Computed values

* BaCd2AuZn in I4mm, in the unit cell of BaMg2AuZn: vdW-DF-cx electronic density of states near the Fermi level (within about 0.2 eV) 0.593 states/eV per atom
* MnRuP4 in P2/m: DFT (LDA) electronic density of states near the Fermi level (within about 0.2 eV) 0.451 states/eV per atom, spin polarization P close to the Fermi level -62.44 %, maximum atom-resolved spin moment 0.884 μB